Computed values

Im-3m Na(100) on P6/mmm LaZn5(10-10) by r²SCAN+rVV10 => work per unit area to separate the interface into two free surfaces 1.09 J/m2, minimum atom–atom distance between film and substrate 2.86 Å, Φ(film) − Φ(substrate) -1.53 eV
rhombohedral Ti$_5$Al$_2$C$_3$ (0001) grown on hexagonal Ti$_2$AlC (0001) by r²SCAN+rVV10 => work per unit area to separate the interface into two free surfaces 4.71 J/m2, minimum atom–atom distance between film and substrate 2.86 Å, Φ(film) − Φ(substrate) -0.455 eV
tetragonal ZnP$_2$ (001) grown on orthorhombic Si$_2$CN$_4$ (100) by r²SCAN+rVV10 => work per unit area to separate the interface into two free surfaces 0.954 J/m2, minimum atom–atom distance between film and substrate 1.68 Å, dipole potential step across the interface -0.886 eV
tetragonal FeF$_2$ (110) grown on monoclinic HgCdO$_2$ (100) by r²SCAN+rVV10 => work per unit area to separate the interface into two free surfaces 1.53 J/m2, minimum atom–atom distance between film and substrate 1.95 Å, dipole potential step across the interface -0.0286 eV
P63/mcm Sc5Si3(0001) on P63mc ZnS(0001)A [4H polytype] by r²SCAN+rVV10 (remark: this method failed a lab check: work of separation) => work per unit area to separate the interface into two free surfaces 2.31 J/m2
P63/m Sr3GaN3(0001) on P42/nmc ZrO2(101) by r²SCAN+rVV10 => work per unit area to separate the interface into two free surfaces 1.49 J/m2, minimum atom–atom distance between film and substrate 2.02 Å, dipole potential step across the interface -2.69 eV
hexagonal MoSe$_2$ (0001) grown on hexagonal WSe$_2$ (0001), fit 2 by r²SCAN+rVV10 => work per unit area to separate the interface into two free surfaces 0.321 J/m2, minimum atom–atom distance between film and substrate 3.52 Å, dipole potential step across the interface 0.0307 eV
cubic BaTe (100) grown on monoclinic ScNbO$_4$ (010) by r²SCAN+rVV10 => work per unit area to separate the interface into two free surfaces 1.03 J/m2, minimum atom–atom distance between film and substrate 2.81 Å, dipole potential step across the interface -0.354 eV
hexagonal NbB$_2$ (10$\bar{1}$1) grown on tetragonal InGaAs$_2$ (100) [zincblende (110)] by r²SCAN+rVV10 (remark: this method failed a lab check: work of separation) => work per unit area to separate the interface into two free surfaces 1.18 J/m2
hexagonal Zr (0001) grown on orthorhombic ZrPtGe (100), fit 3 by r²SCAN+rVV10 => work per unit area to separate the interface into two free surfaces 3.75 J/m2, minimum atom–atom distance between film and substrate 2.60 Å, Φ(film) − Φ(substrate) -0.599 eV
tetragonal HfH$_2$ (101) grown on tetragonal Sn (100) by r²SCAN+rVV10 => work per unit area to separate the interface into two free surfaces 1.93 J/m2, minimum atom–atom distance between film and substrate 2.78 Å, Φ(film) − Φ(substrate) -0.271 eV
rhombohedral PdCoO$_2$ (0001) grown on cubic LaRh$_2$ (111) by r²SCAN+rVV10 => work per unit area to separate the interface into two free surfaces 4.30 J/m2, minimum atom–atom distance between film and substrate 2.03 Å, Φ(film) − Φ(substrate) 4.91 eV
P4/mmm MnGa(001) on P4/nmm Bi2OS2(001) by r²SCAN+rVV10 (remark: this method failed a lab check: work of separation) => work per unit area to separate the interface into two free surfaces 2.21 J/m2
TiSi$_2$ (010) [Cmcm] grown on rhombohedral Ga$_7$Te$_{10}$ (01$\bar{1}$2) by r²SCAN+rVV10 (remark: this method failed a lab check: work of separation) => work per unit area to separate the interface into two free surfaces 1.60 J/m2
hexagonal Ti$_2$AlC (0001) grown on rhombohedral Sb$_2$Te$_3$ (0001) by r²SCAN+rVV10 (remark: this method failed a lab check: work of separation) => work per unit area to separate the interface into two free surfaces 2.12 J/m2
P63/mmc Nb2GaC(0001) on R-3m RbLuSe2(0001) by r²SCAN+rVV10 (remark: this method failed a lab check: work of separation) => work per unit area to separate the interface into two free surfaces 0.389 J/m2
hexagonal InN (10$\bar{1}$0) grown on cubic LiCl (100) by r²SCAN+rVV10 => work per unit area to separate the interface into two free surfaces 0.740 J/m2, minimum atom–atom distance between film and substrate 1.99 Å, dipole potential step across the interface -0.198 eV
Rh (111)/TiO$_2$ (110) (brookite structure) stack by r²SCAN+rVV10 (remark: this method failed a lab check: a work of adhesion's change between two substrates) => reversible work per unit area to separate the interface into two free surfaces 1.24 J/m2, adhesion energy W$_{ad}$ (capped at twice the metal's surface energy) 1.24 J/m2, wetting angle θ 122 °
cubic NbN (100) grown on rhombohedral Ti$_8$C$_5$ (01$\bar{1}$2) by r²SCAN+rVV10 => work per unit area to separate the interface into two free surfaces 4.36 J/m2, minimum atom–atom distance between film and substrate 2.05 Å, Φ(film) − Φ(substrate) -0.839 eV
hexagonal VP (10$\bar{1}$0) grown on α-W (100) by r²SCAN+rVV10 => work per unit area to separate the interface into two free surfaces 4.30 J/m2, minimum atom–atom distance between film and substrate 2.37 Å, Φ(film) − Φ(substrate) 0.629 eV
Pt (111)/SrMoO$_4$ (001) (scheelite structure) stack by r²SCAN+rVV10 (remark: this method failed a lab check: a work of adhesion's change between two substrates) => reversible work per unit area to separate the interface into two free surfaces 0.730 J/m2, adhesion energy W$_{ad}$ (capped at twice the metal's surface energy) 0.728 J/m2, wetting angle θ 131 °
CsCl-type ErMg (100) grown on orthorhombic NiSi (111), fit 4 by r²SCAN+rVV10 => work per unit area to separate the interface into two free surfaces 3.64 J/m2, minimum atom–atom distance between film and substrate 2.45 Å, Φ(film) − Φ(substrate) -1.42 eV
TiSi$_2$ (010) [Cmcm] grown on tetragonal Co$_2$B (211) by r²SCAN+rVV10 => work per unit area to separate the interface into two free surfaces 4.31 J/m2, minimum atom–atom distance between film and substrate 2.10 Å, Φ(film) − Φ(substrate) 0.267 eV
hexagonal C (0001) grown on hexagonal MnAs (10$\bar{1}$1) by r²SCAN+rVV10 => work per unit area to separate the interface into two free surfaces 0.579 J/m2, minimum atom–atom distance between film and substrate 2.30 Å, Φ(film) − Φ(substrate) 0.871 eV